Calculated properties

Compound & Space group & Case & Functional & Remark & Result & lab value \\
\hline
orthorhombic PtCuSn$_{2}$ & Pnnm, no. 58 & - & WC & - & D(E) averaged from about 0.2 eV below to about 0.2 eV above E$_{F}$ 0.395 states/eV per atom & - \\
monoclinic ordered WGe$_{0.5}$Si$_{1.5}$ & Pm, no. 6 & +3% uniaxial strain along [001] & DFT (r2SCAN) & - & lattice constant a 4.541 angstrom; b 4.569 angstrom; length of lattice vector c 8.172 angstrom; density 10.28 g/cm³; avg. NN distance r$_{NN}$ 2.603 angstrom; shortest Si nearest-neighbour distance 2.565 angstrom & - \\
Mg2ZrGeO6 & R3 & - & DFT-PBE & - & bulk modulus K 137 GPa & - \\
monoclinic Pt$_{3}$Pd$_{4}$NiSi$_{8}$ & Pm, no. 6 & - & DFT (LDA) & - & shortest Pt nearest-neighbour distance 2.360 angstrom; d$_{max}$ from Pt to its first coordination shell 2.885 angstrom & - \\
rhombohedral RuFe$_{3}$Pb$_{4}$ & R3, no. 146 & - & PET-OMat-S (machine-learned potential) & doubtful: it relaxed to a cell whose proportions differ from the given one's by over 8%; without LO-TO splitting & maximum zone-center phonon frequency (no LO-TO splitting) 194 1/cm & - \\
wurtzite ZnO & P63mc & - & PBE+D3 & - & elastic stiffness coefficient c$_{11}$ 193.7 GPa; elastic stiffness coefficient c$_{13}$ 120.8 GPa & C11 207 GPa (hexagonal, single crystal, 293 K, ultrasonic), C13 106 GPa (wurtzite, single crystal) \\
BiSb$_{3}$Se$_{3}$Te$_{3}$ & - & 2D sheet & HSE06@PBE & - & calculated bandgap energy 1.28 eV & - \\
W4S5Se3 & Cm & Cm order with 50% unlike pairs & GFN1-xTB (tight binding) & doubtful: it relaxed to a cell whose proportions differ from the given one's by over 8% & calculated bandgap energy 1.60 eV & - \\
tetragonal Ba$_{3}$Sc$_{2}$S$_{6}$ & I4/mmm, no. 139 & - & DFT-PBEsol & - & conduction-band effective mass 0.94 m0 & - \\
tetragonal Tl$_{2}$Ba$_{2}$CuO$_{6}$ & - & +1.5% uniaxial strain along [110] & DFT-PBE & - & mean ε$_{trans}$ -0.403 % & - \\
ScGe2SbTe5 & P3m1 & -3% biaxial strain in the (0001) plane & DFT (LDA) & - & energy relative to the unstrained structure 15.64 meV/atom; half-trace of the in-plane stress tensor (compression negative) -3.078 GPa & - \\
trigonal In$_{2}$AlAs$_{2}$Sb & P3m1, no. 156 & at 2 GPa & DFT (LDA) & without LO-TO splitting & maximum zone-center phonon frequency (no LO-TO splitting) 322 1/cm & - \\
FeTe & P4/nmm & on the lattice of FeSe & rev-vdW-DF2 & - & D(E) averaged from about 0.2 eV below to about 0.2 eV above E$_{F}$ 0.703 states/eV per atom; average band velocity magnitude at E$_{F}$ 3.397 10⁵ m/s; spin polarisation in the vicinity of the Fermi level -5.12 %; largest on-site spin moment 1.871 μ_B & - \\
rhombohedral FeCSe$_{3}$ & R-3c, no. 167 & - & DFT-PBEsol & - & V/N 16.0 Å^3/atom & - \\
rhombohedral FeMnSSe & R3m, no. 160 & -2.4% biaxial strain in the (10-10) plane & vdW-DF & - & total magnetic moment per atom 1.25 μB/atom & - \\
rhombohedral Li$_{2}$TaNbO$_{6}$ & R-3, no. 148 & - & HSE06@PBE & - & calculated minimum direct band gap 5.006 eV & - \\